First-principles data

- LuYN2 (P-3m1), at 8 GPa: hybrid DFT (HSE06) (remark: doubtful) Im(ñ) at 589 nm 0.943